Simulation summary

Within PBE0-D3(BJ)//ωB97X-D3(BJ), the gas-phase dissociative ionization e⁻ + InCl2(dmp) → InCl2⁺ + dmp + 2 e⁻ (dmp: 3-dimethylaminopropyl) (remark: not checked against measurements) is found to have a thermodynamic threshold (T = 0 K) of 11.53 eV.
the gas-phase dissociative ionization e⁻ + InMe(SiMe3) → In(SiMe3) + CH3⁺ + 2 e⁻ was studied in ωB97M-V//ωB97X-D3(BJ) (remark: not checked against measurements), where its thermodynamic threshold (T = 0 K) equals 11.21 eV.
the gas-phase dissociative ionization e⁻ + 1-C4F8 → CF2CFCF2 + CF3⁺ + 2 e⁻ (parent molecule: octafluoro-1-butene) was studied in r²SCAN-D4//ωB97X-D3(BJ), where its thermodynamic threshold (T = 0 K) equals 12.39 eV.
the gas-phase dissociative ionization e⁻ + RhCp(NMe3) → RhCp⁺ + NMe3 + 2 e⁻ was studied in ωB97M-V//ωB97X-D3(BJ) (remark: not checked against measurements), where its thermodynamic threshold (T = 0 K) equals 7.67 eV.